Computed values

formula & case & functional & Poisson's ratio (Hill average) & longitudinal speed of sound in a polycrystal [km/s] & transverse speed of sound in a polycrystal [km/s] & elastic Debye temperature [K] & experimental value \\
\hline
NaCl-type CHf & at 8 GPa & DFT (PBEsol) & 0.208 & 6.504 & 3.949 & 569.8 & CHf (Fm-3m) at ambient pressure: Poisson's ratio = 0.17 (298 K); CHf (NaCl type, Fm-3m) at ambient pressure: Debye temperature = 461 K (298 K, diffraction, X-ray Debye-Waller factors) \\